Calculated properties

Cs2RhO2 [Immm] by r2SCAN → density 6.49 g/cm³, energy above competing phases 142 meV/atom, cohesive energy 3.50 eV/atom, states at Fermi level 0.17 per eV per atom
AgNiCl₄ [P1] by r²SCAN+U → volume 23.0 Å³ per atom
CrTiO₃ [R32] by r²SCAN+rVV10 → volume 9.9 Å³ per atom
BeB₆As₃ [R3̄] by r2SCAN → energy of formation -0.04 eV per atom
V₄HO₅ [C2] by r²SCAN+U → net moment 0.00 μB per atom
ZrAg₂Cd [Fm3̄m] by r2SCAN → calculated band gap 0.00 eV
SrCo₂Ga₂ [I4/mmm] by r2SCAN → density 6.23 g/cm³, energy above competing phases 204 meV/atom, cohesive energy 3.54 eV/atom, states at Fermi level 0.09 per eV per atom
Ba₃FeS₅ [I4/mcm] by r2SCAN → density 4.29 g/cm³, energy above competing phases 49 meV/atom, cohesive energy 4.60 eV/atom, states at Fermi level 0.57 per eV per atom
Cs₂CaMgF₆ [Fm3̄m] by PBE → density 4.32 g/cm³, energy above competing phases 18 meV/atom, cohesive energy 4.50 eV/atom
MgZnO₂ [P3m1] by r2SCAN → net moment 0.00 μB per atom
NaLiSiF6 [P-31c] by PBE → energy of formation -3.11 eV per atom
YNbN₂I₂ [C2/m] by r²SCAN+D4 → density 5.07 g/cm³
A15 Mo₃Sn by PBE → density 10.08 g/cm³, energy above competing phases 65 meV/atom, cohesive energy 5.46 eV/atom, states at Fermi level 0.60 per eV per atom
NaCaMgPt₂ [Imm2] by r2SCAN → calculated band gap 0.00 eV
CeMg₆Zn₃ [P6/mmm] by r2SCAN → volume 21.3 Å³ per atom
Bi₂MnS₄ [C2/m] by r²SCAN+rVV10 → density 6.11 g/cm³, energy above competing phases -1 meV/atom, cohesive energy 3.62 eV/atom